Computed values

compound  symmetry  functional  result
orthorhombic Au2 Mg1  No. 63  r²SCAN  bare plasma frequency ωpl 6.94 eV; Fermi-surface rms average of vF 11.3 ×10⁵ m/s; product of electrical resistivity ρ and carrier mean free path λ 12.0 ×10⁻¹⁶ Ω m²; smallest principal plasma frequency 6.53 eV; maximum plasma frequency 7.34 eV; ρλ along the most favorable axis 11.1 ×10⁻¹⁶ Ω m²
Nb2Ni2Sn  P42/mnm  r²SCAN  bare plasma frequency ωpl 2.40 eV; Fermi-surface rms average of vF 2.04 ×10⁵ m/s; product of electrical resistivity ρ and carrier mean free path λ 20.1 ×10⁻¹⁶ Ω m²; smallest principal plasma frequency 1.78 eV; maximum plasma frequency 2.65 eV; ρλ along the most favorable axis 17.2 ×10⁻¹⁶ Ω m²
tetragonal ordered Ca₃Ga₀.₅Al₀.₅  No. 139  r²SCAN  bare plasma frequency ωpl 4.04 eV; Fermi-surface rms average of vF 5.38 ×10⁵ m/s; product of electrical resistivity ρ and carrier mean free path λ 17.4 ×10⁻¹⁶ Ω m²; smallest principal plasma frequency 3.81 eV; maximum plasma frequency 4.47 eV; ρλ along the most favorable axis 14.0 ×10⁻¹⁶ Ω m²
Ni3Al15Ge4  Im-3m  r²SCAN  bare plasma frequency ωpl 2.33 eV; Fermi-surface rms average of vF 4.20 ×10⁵ m/s; product of electrical resistivity ρ and carrier mean free path λ 42.0 ×10⁻¹⁶ Ω m²
monoclinic Ag1 La2 Ru1  No. 10  r²SCAN  bare plasma frequency ωpl 4.04 eV; Fermi-surface rms average of vF 5.20 ×10⁵ m/s; product of electrical resistivity ρ and carrier mean free path λ 16.3 ×10⁻¹⁶ Ω m²; smallest principal plasma frequency 3.64 eV; maximum plasma frequency 4.66 eV; ρλ along the most favorable axis 12.9 ×10⁻¹⁶ Ω m²
orthorhombic Ca2 Pt1 Sn3  No. 69  r²SCAN  bare plasma frequency ωpl 3.07 eV; Fermi-surface rms average of vF 5.20 ×10⁵ m/s; product of electrical resistivity ρ and carrier mean free path λ 29.0 ×10⁻¹⁶ Ω m²; smallest principal plasma frequency 2.99 eV; maximum plasma frequency 3.12 eV; ρλ along the most favorable axis 26.7 ×10⁻¹⁶ Ω m²
orthorhombic Al2 Ni1 Y1  No. 63  r²SCAN  bare plasma frequency ωpl 3.94 eV; Fermi-surface rms average of vF 5.30 ×10⁵ m/s; product of electrical resistivity ρ and carrier mean free path λ 17.6 ×10⁻¹⁶ Ω m²; smallest principal plasma frequency 3.08 eV; maximum plasma frequency 4.79 eV; ρλ along the most favorable axis 12.1 ×10⁻¹⁶ Ω m²
monoclinic Nb2 Pd6 Rh1  No. 12  r²SCAN  bare plasma frequency ωpl 3.32 eV; Fermi-surface rms average of vF 3.37 ×10⁵ m/s; product of electrical resistivity ρ and carrier mean free path λ 16.5 ×10⁻¹⁶ Ω m²; smallest principal plasma frequency 2.88 eV; maximum plasma frequency 3.53 eV; ρλ along the most favorable axis 14.5 ×10⁻¹⁶ Ω m²
rock salt hafnium(IV) carbide  No. 225  r²SCAN  bare plasma frequency ωpl 3.74 eV; Fermi-surface rms average of vF 7.65 ×10⁵ m/s; product of electrical resistivity ρ and carrier mean free path λ 27.8 ×10⁻¹⁶ Ω m²
orthorhombic Cu1 Rh5 Y6  No. 65  r²SCAN  bare plasma frequency ωpl 4.14 eV; Fermi-surface rms average of vF 5.00 ×10⁵ m/s; product of electrical resistivity ρ and carrier mean free path λ 15.7 ×10⁻¹⁶ Ω m²; smallest principal plasma frequency 3.85 eV; maximum plasma frequency 4.39 eV; ρλ along the most favorable axis 14.4 ×10⁻¹⁶ Ω m²
cubic Cr1 Ga1 Mn1 Pt1  No. 216  r²SCAN  bare plasma frequency ωpl 5.01 eV; Fermi-surface rms average of vF 4.22 ×10⁵ m/s; product of electrical resistivity ρ and carrier mean free path λ 9.95 ×10⁻¹⁶ Ω m²; spin polarization P of the electric current 22 %
orthorhombic Cu5 Y3  No. 63  r²SCAN  bare plasma frequency ωpl 3.20 eV; Fermi-surface rms average of vF 3.37 ×10⁵ m/s; product of electrical resistivity ρ and carrier mean free path λ 18.0 ×10⁻¹⁶ Ω m²; smallest principal plasma frequency 2.29 eV; maximum plasma frequency 4.04 eV; ρλ along the most favorable axis 12.5 ×10⁻¹⁶ Ω m²
tetragonal Ag6 As2 Ba1  No. 123  r²SCAN  bare plasma frequency ωpl 4.36 eV; Fermi-surface rms average of vF 7.92 ×10⁵ m/s; product of electrical resistivity ρ and carrier mean free path λ 22.0 ×10⁻¹⁶ Ω m²; smallest principal plasma frequency 3.90 eV; maximum plasma frequency 5.17 eV; ρλ along the most favorable axis 16.9 ×10⁻¹⁶ Ω m²
cubic Al2 Cu1 Pd1  No. 225  r²SCAN  bare plasma frequency ωpl 7.64 eV; Fermi-surface rms average of vF 12.3 ×10⁵ m/s; product of electrical resistivity ρ and carrier mean free path λ 10.4 ×10⁻¹⁶ Ω m²
tetragonal Pd6 Sr1 Ti1  No. 123  r²SCAN  bare plasma frequency ωpl 3.12 eV; Fermi-surface rms average of vF 3.83 ×10⁵ m/s; product of electrical resistivity ρ and carrier mean free path λ 22.6 ×10⁻¹⁶ Ω m²; smallest principal plasma frequency 2.94 eV; maximum plasma frequency 3.46 eV; ρλ along the most favorable axis 22.0 ×10⁻¹⁶ Ω m²
rhombohedral Bi1 Ca2 S1  No. 166  r2SCAN+rVV10  bare plasma frequency ωpl 3.82 eV; Fermi-surface rms average of vF 6.57 ×10⁵ m/s; product of electrical resistivity ρ and carrier mean free path λ 23.9 ×10⁻¹⁶ Ω m²; smallest principal plasma frequency 0.17 eV; maximum plasma frequency 4.68 eV; ρλ along the most favorable axis 16.0 ×10⁻¹⁶ Ω m²
orthorhombic Al6 Co5 Pt1  No. 65  r²SCAN  bare plasma frequency ωpl 4.37 eV; Fermi-surface rms average of vF 6.43 ×10⁵ m/s; product of electrical resistivity ρ and carrier mean free path λ 17.2 ×10⁻¹⁶ Ω m²; smallest principal plasma frequency 2.86 eV; maximum plasma frequency 5.07 eV; ρλ along the most favorable axis 12.5 ×10⁻¹⁶ Ω m²
tetragonal Ni1 Sc5 Zn4  No. 123  r²SCAN  bare plasma frequency ωpl 4.35 eV; Fermi-surface rms average of vF 4.29 ×10⁵ m/s; product of electrical resistivity ρ and carrier mean free path λ 11.8 ×10⁻¹⁶ Ω m²; smallest principal plasma frequency 3.98 eV; maximum plasma frequency 4.52 eV; ρλ along the most favorable axis 11.1 ×10⁻¹⁶ Ω m²
tetragonal Mn1 Ni5 Zn4  No. 123  r²SCAN  bare plasma frequency ωpl 5.48 eV; Fermi-surface rms average of vF 6.18 ×10⁵ m/s; product of electrical resistivity ρ and carrier mean free path λ 11.4 ×10⁻¹⁶ Ω m²; smallest principal plasma frequency 5.14 eV; maximum plasma frequency 5.64 eV; ρλ along the most favorable axis 10.4 ×10⁻¹⁶ Ω m²
Pd4In3Sn  Im-3m  r²SCAN  bare plasma frequency ωpl 6.41 eV; Fermi-surface rms average of vF 10.0 ×10⁵ m/s; product of electrical resistivity ρ and carrier mean free path λ 12.3 ×10⁻¹⁶ Ω m²
cubic ordered Ga₀.₁₂₅Al₀.₈₇₅  No. 225  r²SCAN  bare plasma frequency ωpl 11.06 eV; Fermi-surface rms average of vF 14.1 ×10⁵ m/s; product of electrical resistivity ρ and carrier mean free path λ 5.99 ×10⁻¹⁶ Ω m²
trigonal In2 La3 Mg1  No. 164  r²SCAN  bare plasma frequency ωpl 2.06 eV; Fermi-surface rms average of vF 2.61 ×10⁵ m/s; product of electrical resistivity ρ and carrier mean free path λ 36.0 ×10⁻¹⁶ Ω m²; smallest principal plasma frequency 2.04 eV; maximum plasma frequency 2.08 eV; ρλ along the most favorable axis 30.3 ×10⁻¹⁶ Ω m²
tetragonal Cu1 In2 Rh4 Sc1  No. 123  r²SCAN  bare plasma frequency ωpl 3.72 eV; Fermi-surface rms average of vF 4.53 ×10⁵ m/s; product of electrical resistivity ρ and carrier mean free path λ 17.3 ×10⁻¹⁶ Ω m²; smallest principal plasma frequency 3.17 eV; maximum plasma frequency 3.96 eV; ρλ along the most favorable axis 15.6 ×10⁻¹⁶ Ω m²
Sr2Ir4GaSi3  P-4m2  r²SCAN  bare plasma frequency ωpl 4.02 eV; Fermi-surface rms average of vF 5.43 ×10⁵ m/s; product of electrical resistivity ρ and carrier mean free path λ 16.9 ×10⁻¹⁶ Ω m²; smallest principal plasma frequency 2.91 eV; maximum plasma frequency 4.47 eV; ρλ along the most favorable axis 13.6 ×10⁻¹⁶ Ω m²